Calculated properties

formula  case  theory  remark  298 K enthalpy referenced to the isolated reactants [kJ/mol]
product complex of the gas-phase protolysis Ir(MeCp)(chd) + HI → Ir(chd)I + MeCpH  singlet; MeCpH: 1-methylcyclopentadiene, chd: 1,3-cyclohexadiene  PBE0-D3(BJ)//ωB97X-D3(BJ)  not checked against measurements  -65.4